Computed values

formula; space group; system; theory; density of states N(E) averaged over approximately EF ± 0.4 eV [states/eV per atom]
V₆MoAl; Amm2; Ga on the Al site (Ga(Al)), substituted fraction x = 1/4; HSE; 0.743